DFT results

When Ca2GeSe4 in Pnma is calculated with r²SCAN, the density is 3.82 g/cm³, the energy above competing phases is 9 meV/atom and the cohesive energy is 4.05 eV/atom. When NF3 in R3c is calculated with rev-vdW-DF2, the density is 1.89 g/cm³.